1. SiI2N(C(CH3)(NCH3))(CH3) on Si-terminated NiSi2(111): rev-vdW-DF2 longest Si-I bond length in the adsorbate 2.77 Å